First-principles data

At the r2SCAN level, Hf₃MoN₄ (space group P6̄m2) shows a min. optical phonon freq. at Γ (imag. as negative) of 63.03 cm-1.
According to SevenNet-l3i5 (machine-learned potential), WMoN (space group R3m) has a volume per atom of 12.2 Å3/atom.